{"formula": "trigonal AlFe2", "sg": "P-3m1, #164", "xc": "MACE-MPA-0 (machine-learned potential)", "elastic stiffness c44 [GPa]": 74.78, "νH": 0.314, "polycrystalline longitudinal sound velocity [km s⁻¹]": 6.718, "speed of sound (shear waves, polycrystal) [km s⁻¹]": 3.498, "Debye temperature (elastic) [K]": 503.3}
{"formula": "Ta4WRu3", "sg": "I4/mmm", "case": "neutral W vacancy, 32-atom cell", "xc": "optB88-vdW", "electronic density of states near the Fermi level (within about 0.4 eV) [states/eV per atom]": 0.834}